An O atom (bonded to 2 Ga and 2 Zn at 1.90 to 2.12 Å) in amorphous Ga-Zn mixed oxide with a molar Ga-to-Zn ratio of 2:1 (defect-free, melt-quenched sample 1) was studied in r2SCAN with semicore states (remark: such values missed their lab check; a learned potential made the glass), where its quadrupole coupling C_Q of ¹⁷O equals -2.31 MHz.
The recoil ejection of Cl from the surface of Si(111) with an on-top H monolayer (one per top Si) in which Cl replaces H at an areal density of 2.6 nm⁻² (chlorine at the very top of the slab, attached through 1 Cl–Si bond, recoiling perpendicularly outward, 0 K, 1.15 nm² cell) was studied in HSE06 on r2SCAN geometries (remark: the same calculation in r2SCAN missed its lab check on differences between elements' cohesive energies), where its frozen-atom removal energy (to take neutral Cl far away with every atom frozen) equals 4.15 eV.
Within r2SCAN+rVV10, a free-standing ZrO₂ slab (parent phase: tetragonal P42/nmc, orientation: (001), cation layers: 6) (planes indexed in a 3.6 × 3.6 × 5.2 Å lattice, strained by +1.5% along both in-plane axes, bare surfaces) (remark: not checked against measurements; it may have no barrier to the lower form; only metastable) is found to have an effective coordination number in cation layer 1 (counted from the surface, mean of both faces) of 4.75, an effective coordination number in cation layer 2 (counted from the surface, mean of both faces) of 5.8 and an effective coordination number in cation layer 3 (counted from the surface, mean of both faces) of 6.0.
The reaction Sc-O + H2O → Sc-OH + H-O of one molecule with one Sc-O bond in vitreous Sc₂O₃ (min. found across such bonds) was studied in rev-vdW-DF2 on r2SCAN+rVV10 geometries (remark: barely checked against measurements; a learned potential made the glass; probably about 0.2 eV too low, to judge by coupled cluster on molecules; the search is unsure in glasses with a metal; the molecule may have easier ways to react; the attacked bond doesn't fully break), where its transition-state energy (relative to the free gas and the empty glass) equals 0.04 eV.
Within r2SCAN+rVV10, wurtzite AlN with In on 33.3% of the cation sites ((0001) film at +2% biaxial strain, one quasi-random Al32In16N48 cell, uniform polarization reversal through the layered hexagonal structure) (remark: not checked against measurements) is found to have a switching barrier of 394.0 meV per formula unit, an energy of the reversed state relative to the start, with the dopants left in place of -0.1 meV per formula unit and a spontaneous polarization (half the charge switched along c) of 116.8 μC/cm².
An Al atom (in AlCl2; bonded to 2 Cl, and to 2 N of the surface) of the adsorbed product of the step N-H* + AlCl3 → N-AlCl2* + HCl on AlN(101̄0) with coadsorbed NH₂ and H, one on each first-layer Al and N atom, respectively (adsorption density 1.08 nm⁻²) was studied in HSE06 ΔSCF on r2SCAN+rVV10 geometries (remark: its lab check passed, but had no case like this; the product may have lower forms), where its core-level Al 2p3/2 binding-energy shift (relative to the substrate's own line) equals 1.45 eV.
Within PBEsol, tetragonal (P42/nmc) Hf₀.₅Zr₀.₅O₂:La with La at a cation-site fraction of 6.25% and compensating V_O at an O-site fraction of 1.56% (Hf₁₅Zr₁₅La₂O₆₃ SQS supercell, one configuration, matched to the polar phase's (111) plane at +2% biaxial strain, own lowest-energy orientation) (remark: not checked against measurements; the tetragonal cell is distorted, and is tetragonal only on average) is found to have a mean optical permittivity of 5.25.
Within r²SCAN, an O atom (bonded to 2 In and 2 Zn; 3.06 Å from the defect) at an O vacancy holding one H (charge -1; as H on metal; the missing O was bonded to 3 In; nearest metals In at 2.1 Å, In at 2.1 Å, In at 2.2 Å, Ga at 3.3 Å and In at 3.3 Å) in amorphous In-Ga-Zn-O (In:Ga:Zn = 2:1:2) (remark: not checked against measurements; a learned potential made the glass; metals trap two of the electrons, and in HSE06 such forms are almost never as stable as charge +1; without the cell's charged background, about 0.2 eV higher per unit of positive charge; with the core hole its sign may differ) is found to have an initial-state O 1s binding-energy shift (relative to its element's mean in the defect-free film) of 0.43 eV and an initial-state O 1s binding-energy shift (relative to the same atom without the defect) of -0.04 eV.